Crystal, Space group, Case, measured, Method, Remark, Surface energy per unit area [J/m^2]
dinickel germanide, P6₃/mmc, "(101̄0) slab, slab thickness = 3.5 Å", -, PET-OMat-S (machine-learned potential), -, 1.52
face-centered cubic palladium, -, "(110) slab, slab thickness = 16.4 Å", "Pd (fcc, Fm-3m): mean surface energy 2.1 J/m²", r²SCAN, doubtful: it includes the strain energy of another functional's geometry, 1.89
cupric oxide, P4₂/mmc, "(101) slab, slab thickness = 10.1 Å", -, PBE+D3(BJ), doubtful: it includes the strain energy of another functional's geometry, 1.24
ZrTiSi4, P2/c, "(001) surface, 8.5 Å film", -, r²SCAN, -, 2.03
Fe₂Co₃, I4/mmm, "(001) slab, slab thickness = 14.2 Å", -, MACE-MPA-0 (machine-learned potential), -, 2.50
marcasite-type chromium diantimonide, -, "(010) slab, slab thickness = 13.5 Å", -, LDA, doubtful: it includes the strain energy of another functional's geometry, 1.22
chalcopyrite cadmium germanium arsenide, I4̄2d, "(110) slab, slab thickness = 8.4 Å", -, LDA, doubtful: it includes the strain energy of another functional's geometry, 0.67
hcp silver, -, "(0001) slab, slab thickness = 14.4 Å", Ag (Fm-3m): mean surface energy 1.14 J/m² (crystal-vapour), PBEsol, doubtful: it includes the strain energy of another functional's geometry, 0.98
PdIn₂, I4/mmm, "(010) slab, slab thickness = 9.1 Å", -, MACE-MPA-0 (machine-learned potential), -, 0.52
nickel monosilicide, Pmmn, "(110) slab, slab thickness = 8.9 Å", -, MACE-MPA-0 (machine-learned potential), doubtful, 1.17
HfSnO₄, Cmmm, "(100) slab, slab thickness = 10.3 Å", -, PBE, -, 0.97
AuCuIn, Cmcm, "(001) slab, slab thickness = 4.5 Å", -, PBE, -, 0.72
rocksalt lead selenide, Fm3̄m, "(110) slab, slab thickness = 10.8 Å", -, PBEsol, -, 0.51
rhodium, Fm3̄m, "(111) slab, slab thickness = 8.7 Å", -, MEAM (force field), -, 2.60
RuCuAl₄, R3̄m, "(112̄0) slab, slab thickness = 6.2 Å", -, revPBE, doubtful: it includes the strain energy of another functional's geometry, 1.35
α-quartz SiO2, P3221, "(0001) surface, 5.5 Å film", "SiO2 (quartz, P3121): mean surface energy 0.78 J/m² (powder)", LDA, doubtful: it includes the strain energy of another functional's geometry, 2.49
rutile GeO2, P42/mnm, "(100) surface, 13.3 Å film", -, rSCAN, doubtful: it includes the strain energy of another functional's geometry, 1.24
PTaC₂, R3m, "(112̄0) slab, slab thickness = 9.1 Å", -, r²SCAN+SOC, doubtful: it includes the strain energy of another functional's geometry, 1.10
tungsten carbide, P6₃/mmc, "(101̄0) slab, slab thickness = 12.6 Å", WC (P-6m2): mean surface energy 2.8 J/m², PBEsol, doubtful: it includes the strain energy of another functional's geometry, 2.92
BaFe₂S₃, Cmcm, "(110) slab, slab thickness = 13.2 Å", -, MACE-MPA-0 (machine-learned potential), -, 0.31
Y₂ScInN₄, I4/mmm, "(100) slab, slab thickness = 9.5 Å", -, PET-OMat-S (machine-learned potential), -, 0.84
tetragonal BaNi2As2, I4/mmm, "(100) surface, 8.2 Å film", -, PBEsol, -, 0.79
GaAl₂P₃, Imm2, "(010) slab, slab thickness = 5.8 Å", -, LDA, -, 1.17
ordered Ta₀.₅Nb₀.₅N, Imm2, "(100) slab, slab thickness = 7.2 Å", -, PBEsol, -, 3.62